According to r²SCAN ΔSCF on r²SCAN+rVV10 geometries, an O atom (bonded to Ru, and to Hf of the surface) of intact adsorbed RuO4 on fluorinated m-HfO₂(-111) at a coverage of 18.3 F atoms nm⁻² (at a coverage of 0.76/nm²) (remark: not checked against measurements; the surface is metastable, as it has a lower form; a bond of the surface opens) has an initial-state part of the O 1s shift (relative to O bonded to Ru in gaseous RuO4) of 1.01 eV.